hexagonal La2O3, migration of the H interstitial, path: the lowest for long-range travel within one plane, charge +1 / r2SCAN meta-GGA (remark: a rival form or path lies close; it may have changed its form; not checked against measurements) / migration energy at +2% biaxial strain in the (001) plane: 0.716 eV